DFT results

Compound	Space group	Theory	Remark	Formation energy from the elements [eV/atom]
xenotime-type ScAsO4	-	r²SCAN	-	-2.50
Hf4InAl	P-6m2	WC	doubtful: it includes the strain energy of another functional's geometry	-0.19